Simulation summary

HSE06 run on B2 Co2 O5 in P1̄ finished: computed min. direct gap = 4.56 eV
r2SCAN+U+rVV10 run on Ba1 O3 V1 in Pm3̄m finished: maximum atomic magnetic moment μ_max = 0.93 Bohr magnetons, Js = 0.19 T, magnitude of the spin polarisation of the Fermi-level density of states = 100 %, FM stabilisation energy against the most favourable competing order = 18 meV per magnetic atom
r2SCAN run on C1 Ge3 Re2 Ta3 in P6₃/mcm finished: formation energy per atom = -0.18 eV/atom
r2SCAN run on Ca1 Cu2 Sn1 in Fm3̄m finished: crystallographic density Dx = 6.57 g/cm³, formation energy with respect to competing phases = 167 meV/atom, cohesive energy per atom = 3.49 eV/atom, electronic DOS g(EF) = 0.23 per eV per atom
an optimally tuned hybrid (PBE-based) run on La1 N4 P1 Th1 in P2₁/m finished: tuned short-range Hartree–Fock exchange fraction = 19.8 %, spread Ω of the Wannier function used in the optimal tuning = 2.03 Å²
rev-vdW-DF2 run on Cl2 H1 Y1 in P6₃/mmc finished: formation energy per atom = -1.96 eV/atom
r2SCAN+U run on F8 Fe1 Ru1 in C2/m finished: maximum atomic magnetic moment μ_max = 4.08 Bohr magnetons, Js = 0.00 T, FM stabilisation energy against the most favourable competing order = -49 meV per magnetic atom
r2SCAN run on B8 Fe1 V11 in P2/m finished: crystallographic density Dx = 6.03 g/cm³, formation energy with respect to competing phases = 17 meV/atom, cohesive energy per atom = 6.04 eV/atom, electronic DOS g(EF) = 0.36 per eV per atom
HSE06 run on Bi1 Ge1 O8 Ta1 Th1 in I4̄ finished: formation energy per atom = -2.52 eV/atom
HSEsol run on Pd1 Pt1 S2 in Pmmm finished: computed min. direct gap = 1.28 eV, computed Eg (with SOC) = 0.98 eV, crystallographic density Dx = 8.33 g/cm³, formation energy with respect to competing phases = 1 meV/atom
r2SCAN+rVV10 run on As1 Li1 Mn2 Te1 in P4/nmm finished: computed min. direct gap = 1.47 eV
r2SCAN+U run on Cr1 Mn1 Na1 O4 in Pnma finished: maximum atomic magnetic moment μ_max = 2.77 Bohr magnetons, Js = 1.03 T, FM stabilisation energy against the most favourable competing order = 1 meV per magnetic atom